Calculated properties

DFT (r2SCAN) predicts that interstitial H in amorphous In2O3 (in cells of 150 atoms) (simulation cell of 150 atoms, sample ID 2, Fermi level at the conduction band bottom, energies vs. ½H2) (remark: a learned potential made the glass; not checked against measurements) has a formation energy E^f[X^q] of the lowest-energy site, q = +1 of -1.94 eV and a formation energy at the energetically preferred site for net charge -1, taking only the hydride form for the -1 state of 1.27 eV.